DFT results

PBEsol run on BaSr2Sc4O9 in R-3m finished: atomic volume = 13.8 Å3/atom
MACE-MPA-0 (machine-learned potential) run on Ba4SbCl5 in Immm finished: Hill shear modulus = 12.92 GPa, Hill Young's modulus E_H = 32.95 GPa, VRH Poisson's ratio = 0.276, longitudinal sound velocity v_l (polycrystalline) = 3.400 km/s, transverse sound velocity v_t of the polycrystalline aggregate = 1.893 km/s, elastic-constant Debye temperature T_D = 184.9 K
TASK run on rhombohedral GdGaO3 in R-3c finished: magnetization M = 1.40 μB/atom
PET-OMat-S (machine-learned potential) run on β1-Ni3Si finished: atomic volume = 10.7 Å3/atom
HSE06 run on cubic CrPt3 in Pm-3m, on the lattice of CrAu3 finished: minimum optical phonon frequency ω_min at the Γ point (imaginary modes negative) = 85.12 1/cm
PBEsol run on tetragonal Mn2GeS4 in I-42m finished: Hill shear modulus = 16.43 GPa, Hill Young's modulus E_H = 41.92 GPa, maximum spin magnetic moment on a single atom = 3.726 μB, VRH Poisson's ratio = 0.276, longitudinal sound velocity v_l (polycrystalline) = 3.846 km/s; vs experimental value: Mn2GeS4 (orthorhombic, Pnma): ordered moment = 4.7 μB (for Mn, 4.2 K)
r2SCAN run on hexagonal La2Ni3Ge in P-6m2, -0.5% biaxial strain in the (0001) plane finished: ε_zz (z normal to the (0001) plane) = 0.491 %
PBEsol+DMFT run on rhombohedral K2MoBr6 in R-3 finished: maximum dynamically screened moment of a d shell in the paramagnetic state = 1.889 μB, largest instantaneous d-shell magnetic moment = 2.347 μB, mass enhancement factor = 3.146
PBEsol run on PbGa2S2Se2 in Cccm finished: static k value = 26.4
MACE-MPA-0 (machine-learned potential) run on rhombohedral Ba3Bi4O9 in R32 finished: bulk modulus B_0 = 29 GPa
PET-MAD-S 1.6+D3(BJ) (machine-learned potential) run on Cd2AsAt in I-42d finished: atomic volume = 34.3 Å3/atom
PBEsol run on orthorhombic TaV3WRu in Imm2 finished: bulk modulus B_0 = 246 GPa
PBEsol+D3(BJ) run on RbBeP in P-6m2 finished: calculated band gap = 0.61 eV
PBEsol run on cubic Zn6ZrO8 in Fm-3m finished: m_e* = 0.21 m₀
SG4 run on tetragonal Sr4AuGa in P4/mmm finished: atomic volume = 35.5 Å3/atom
PET-OMat-S (machine-learned potential) run on BaPbMo2O8 in I-4 finished: atomic volume = 16.4 Å3/atom
LDA run on monoclinic NaLiZnSnSe4 in Pc (remark: doubtful: it includes the strain energy of another functional's geometry) finished: formation energy per atom = -0.72 eV/atom
PBEsol+DMFT run on tetragonal FePt2Ni in P4/mmm, +1% biaxial strain in the (001) plane finished: maximum dynamically screened moment of a d shell in the paramagnetic state = 2.832 μB, largest instantaneous d-shell magnetic moment = 2.992 μB
r2SCAN run on cubic MgTiRhAl in F-43m finished: atomic volume = 15.1 Å3/atom
MACE-MPA-0 (machine-learned potential) run on YFe2GeSi in I4mm, -0.75% biaxial strain in the (001) plane (remark: without LO-TO splitting) finished: top zone-centre optical mode = 314 1/cm
optB88-vdW run on tetragonal Li2LaAlO4 in I-42m finished: bulk modulus B_0 = 115 GPa
r2SCAN run on monoclinic Sr2ZrTiO6 in C2/m, -0.8% biaxial strain in the (001) plane finished: atomic volume = 12.8 Å3/atom
PBEsol run on Y2Ni4SnSi3 in Amm2 finished: minimum optical phonon frequency ω_min at the Γ point (imaginary modes negative) = 91.66 1/cm
PBEsol run on hexagonal Sc3Pb in P6_3/mmc finished: bulk modulus B_0 = 68 GPa